compound	space group	case	functional	remark	result
NiW0.5Mo0.5O4	No. 13	randomly mixed alloy	HSE06	-	theoretical VBM–CBM gap 3.5 eV
barytocalcite Ba0.5Ca0.5CO3	-	F_O, site 2e at 0.64 0.25 0.51	r2SCAN with HSE06 band edges	further charges may be stable	ZPL position for hole capture by a center of charge -1 3.40 eV; d_FC (hole capture, initial charge state -1) 1.91 eV; mean phonon energy ħω for hole capture at q = -1 93 meV; classical hole capture barrier (q = -1) 0.29 eV; luminescence peak if a centre of charge -1 captures a hole radiatively 1.49 eV; 300 K emission peak width (FWHM) for capture of a VBM hole by the -1 charge state 1.02 eV
(201)-oriented stibnite-type Bi2S3 surface	-	S-terminated, with 2 Bi beneath, from the bulk band edges	HSE06	-	ionisation energy 6.0 eV
(110)-oriented tetragonal In2Se4Zn surface	No. 82	terminated by a half-occupied layer of ZnIn, with Se beneath	r2SCAN+rVV10	-	outward relaxation of surface In atoms relative to the slab center -0.30 angstrom; outward relaxation of surface Zn atoms relative to the slab center -0.97 angstrom